Computed values

tetragonal Zn3Au4CuSr2 (P-4m2)
functional: DFT-r2SCAN
N(E_F) with SOC: 0.43 per eV per atom